Computed values

crystal  symmetry  system  method  remark  density of states within about 0.4 eV of the Fermi level [states/eV per atom]
Pd2Rh5Ru  I4/mmm  -  HSE06  -  0.966
C40 Si2Ti  -  Cd substitutional on Si, dopant: Cd, 5.56%  SOGGA  -  0.511
La3Ru  Pnma  Os substitutional on Ru, site fraction 1/8  TASK  -  0.924
Mg7Ga4  P-6m2  Sn substituting for Ga (11-fold site), 1 in 12  LDA  doubtful: the cell isn't fully relaxed  0.306